{"compound": "a free-standing (-111) film of 6 cation layers cut from monoclinic (P21/c) HfO2", "system": "with 2 H2O taken up on each face, doped with 2 Al for Hf and 1 O vacancy per 44 Å² cell, dopants in the middle layers", "method": "r2SCAN+rVV10", "remark": "not checked against measurements; sensitive to the arrangement of H", "magnitude of the change in the vacuum-level step ΔE_vac due to doping [eV]": 0.04}
{"compound": "substrate-free Hf0.5Zr0.5O2 film 6 cation layers thick, cut parallel to the (101) plane of the tetragonal P42/nmc crystal", "system": "indexed on a 3.6 × 3.6 × 5.2 Å cell, Hf and Zr in alternate planes, bare, doped with 2 N for O and 1 O vacancy per 45 Å² cell, dopants in the middle layers", "method": "PBEsol on r2SCAN+rVV10 geometries", "remark": "not checked against measurements; the doped film is only metastable; includes a rearrangement of a face", "magnitude of the change in the vacuum-level step ΔE_vac due to doping [eV]": 0.27}